Crystal  Symmetry  System  Functional  Remark  Result
H_i defect in amorphous In-W oxide, cation ratio In:W = 14:1  -  mean over samples  r²SCAN  a learned potential made the glass; not checked against measurements; the RPA puts such levels lower in energy; single trapped electrons weren't searched, and may be lower in hybrids  E_CBM − ε(+1/-1) for the lowest-energy site at each q (hydride only at q = -1) -1.31 eV
interstitial H in amorphous In-Sn oxide (In:Sn = 5:1)  -  mean over samples  HSE  a learned potential made the glass; not checked against measurements; the RPA puts such levels lower in energy  E_CBM − ε(+1/-1) for the lowest-energy site at each q (hydride only at q = -1) -1.47 eV
interstitial O in amorphous In-Ga-Zn oxide (In:Ga:Zn = 3:1:2)  -  at a site where it rests at charge 0 as a peroxide ion, with O bonded to Zn at 1.93 Å, In at 2.44 Å, and O bonded to In at 2.27 Å, In at 2.31 Å, In at 2.32 Å  r²SCAN  a learned potential made the glass; not checked against measurements, and a related check on crystals missed; a single hole may be bound too weakly; one site in one model; includes a lasting rearrangement of the glass; a lower form of another sort isn't counted  (0/−) CTL below the CBM 0.52 eV; (0/−) CTL above the VBM 0.68 eV
nitrogen incorporated in place of oxygen in an amorphous Ga-Zn-O network (Ga-to-Zn ratio of 5 to 1)  -  at an O site originally bonded to Ga at 1.84 Å, Ga at 1.88 Å, Ga at 1.90 Å  HISS  a learned potential made the glass; not checked against measurements, and a related check on crystals missed; a single hole may be bound too weakly; one site in one model  (+/0) CTL below the CBM 2.74 eV; (0/−) CTL below the CBM 1.77 eV; (+/0) CTL above the VBM 1.69 eV; (0/−) CTL above the VBM 2.66 eV
interstitial H in amorphous In-Sn-Zn oxide (In:Sn:Zn = 3:1:2)  -  145-atom sample no. 5  HSE  a learned potential made the glass; not checked against measurements; the RPA puts such levels lower in energy  E_CBM − ε(+1/-1) for the lowest-energy site at each q (hydride only at q = -1) -1.35 eV; E_c − E(+1/-1), lowest-energy site for each charge state -0.91 eV
oxygen interstitial (O_i) in low-density amorphous InGaZnO₄, density 5.53 g/cc  -  at a site where it rests at charge 0 as a peroxide ion, with O bonded to Zn at 2.06 Å, Ga at 2.28 Å, In at 2.38 Å, and O bonded to Zn at 2.01 Å, In at 2.19 Å  r²SCAN  a learned potential made the glass; not checked against measurements, and a related check on crystals missed; a single hole may be bound too weakly; one site in one model  (0/−) CTL below the CBM 0.69 eV; (−/2−) CTL below the CBM 0.73 eV; (0/−) CTL above the VBM 0.83 eV; (−/2−) CTL above the VBM 0.80 eV
2H-MoS2  P63/mmc  Be on Mo's site  HSE  -  (−/2−) CTL below the CBM 0.40 eV
oxygen vacancy in amorphous SnO₂  -  mean over 3 sites with 2 Sn around the O site  HSE  a learned potential made the glass; not checked against measurements; the RPA puts such levels lower in energy; some of its traps are shallow in r2SCAN, and may ionise in a larger cell; at some sites another trap is over 1 eV lower  (2+/0) CTL below the CBM -0.17 eV; (+2/0) charge transition level below the conduction band minimum, after any downhill hop in each charge state -0.26 eV
molecular O₂ interstitial defect in amorphous InZnO (In/Zn = 1/2)  -  mean over sites beside voids  HISS  a learned potential made the glass; not checked against measurements, and a related check on crystals missed  (0/2−) CTL below the CBM 1.15 eV; (0/−) CTL below the CBM 1.48 eV
one Cl atom replacing one O atom in amorphous In-Ga-Zn oxide (In:Ga:Zn atomic ratio 1:4:1)  -  at an O site originally bonded to Ga at 1.85 Å, Ga at 1.90 Å, Ga at 2.13 Å, Zn at 2.20 Å  DD-PBE0  a learned potential made the glass; not checked against measurements; one site in one model  (+/−) CTL below the CBM 0.29 eV
O_i defect in amorphous In-Ga oxide, cation ratio In:Ga = 3:1  -  at a site where it rests at charge 0 as a peroxide ion, with O bonded to In at 2.16 Å, In at 2.25 Å, In at 2.45 Å, and O bonded to Ga at 2.01 Å, In at 2.10 Å  r²SCAN  a learned potential made the glass; not checked against measurements, and a related check on crystals missed; the RPA puts such levels lower in energy; one site in one model  (0/2−) CTL below the CBM 0.53 eV
O_i defect in amorphous Ga-Zn oxide, cation ratio Ga:Zn = 2:1  -  mean over sites  HSE06 (relaxed in HSE06)  a learned potential made the glass; not checked against measurements, and a related check on crystals missed; the RPA puts such levels lower in energy  (0/2−) CTL below the CBM 1.64 eV
t-tellurium  -  Ru at an interstitial site (Ruᵢ)  DD-RSH-CAM  an unsure finite-size correction; a lower state may be missing; spin-orbit coupling matters here, and is left out; less sure for a partly filled d or f shell; a charge may not be stable; this method missed its lab check  (+/0) CTL below the CBM 0.23 eV; (0/−) CTL below the CBM 0.01 eV
interstitial O in amorphous In-Zn oxide (In:Zn = 2:1)  -  at a site where it rests at charge 0 as a peroxide ion, with O bonded to In at 2.21 Å, In at 2.37 Å, and O bonded to In at 2.18 Å, In at 2.18 Å  DD-PBE0  a learned potential made the glass; not checked against measurements, and a related check on crystals missed; a single hole may be bound too weakly; one site in one model; includes a lasting rearrangement of the glass  (0/−) CTL below the CBM 0.07 eV; (−/2−) CTL below the CBM 1.65 eV; (0/−) CTL above the VBM 2.52 eV; (−/2−) CTL above the VBM 0.94 eV
α-quartz GeO2  P3121  W on Ge's site  DD-RSH-CAM  spin-orbit coupling matters here, and is left out; less sure for a partly filled d or f shell; the host's gap may be too wide  (2+/+) CTL below the CBM 3.79 eV; (+/0) CTL below the CBM 2.19 eV
Mo-for-N substitution in a suspended h-BN monolayer  -  -  rev-vdW-DF2  the conduction band edge is a weakly bound state; such values missed their lab check  (+/0) CTL below the CBM 4.17 eV; (0/−) CTL below the CBM 1.02 eV